DFT results

formula; symmetry; system; method; remark; result
Ni6Ti4ScMg; I4/mmm, #139; [110] axis strained uniaxially by -0.8%; mBEEF; -; electronic DOS in a window of about ±0.4 eV centered on the Fermi energy 0.895 states/eV per atom
Ni8Mg; I4/mmm, #139; collinear AFM, moments changing sign from one (001) plane to the next; r2SCAN; -; "electronic DOS in a window of about ±0.4 eV centered on the Fermi energy 1.513 states/eV per atom; largest atomic spin magnetic moment 0.475 μ_B"
PtIrFe6Ti8; I4/mmm, #139; -; WC; -; electronic DOS in a window of about ±0.4 eV centered on the Fermi energy 0.832 states/eV per atom
MnAuLi; I4mm; spins 120° spiral; BLYP; -; "electronic DOS in a window of about ±0.4 eV centered on the Fermi energy 0.595 states/eV per atom; largest atomic spin magnetic moment 3.807 μ_B; relative total energy (ferromagnetic start = 0) 81.98 meV per Mn atom"
Lu2Br5; P21/m, #11; [010] axis strained uniaxially by -1.5%; HSE06+D3(BJ); doubtful: the average over energy may be far from the value at the Fermi level itself, and can even change the other way; electronic DOS in a window of about ±0.4 eV centered on the Fermi energy 0.336 states/eV per atom
Pd3AuIn5Sn3; Cm; on the lattice of Cu3AuIn5Sn3; PBEsol; -; electronic DOS in a window of about ±0.4 eV centered on the Fermi energy 0.336 states/eV per atom
MoWC; Pca21, #29; [001] axis strained uniaxially by -1.6%; PBEsol; -; "electronic DOS in a window of about ±0.4 eV centered on the Fermi energy 0.526 states/eV per atom; strain energy 4.277 meV/atom; stress along the uniaxial loading direction (positive for tension) -6.640 GPa"
Bi4S3; R-3m; -; LAK; -; electronic DOS in a window of about ±0.4 eV centered on the Fermi energy 0.134 states/eV per atom